We ran DFT-r2SCAN on SrLaRh2N2 [P-4m2] and found that its DOS within ~0.4 eV of E$_F$ is 0.368 states/eV per atom.

When Pd substituting for Ni in ZrNiAuAl [P-6m2] (1 in 8) is calculated with DFT-r2SCAN, the ΔE$_{sub}$ is -0.50 eV.

We ran PBEsol+DMFT on Ni substituting for Mo in scheelite-type SrMoO4 [I41/a] (1 in 4) and found that its largest local d moment surviving at long times in the paramagnet is 0.069 μB and its max. instantaneous d moment is 1.299 μB.

We ran DFT-PBEsol on a neutral Au vacancy defect (Vac$_{Au}$) (next to 10 Au and 2 Pt) in Au$_3$Pt [Pmmm, No. 47] (32-atom simulation cell, Pt-rich chemical potentials) and found that its E$_f$ is 0.96 eV.